Compound  Symmetry  Functional  Result
SrMgAgAu2  I-4m2  DFT (r2SCAN)  interband ε2 (3 eV) 4.1; interband ε2 (5 eV) 4.1
CuGe₄NiSr₂  Amm2  DFT (r2SCAN)  interband ε2 (0.5 eV) 72; interband ε2 (0.75 eV) 38; interband ε2 (1 eV) 23; interband ε2 (1.25 eV) 14; interband ε2 (1.5 eV) 13; interband ε2 (2 eV) 12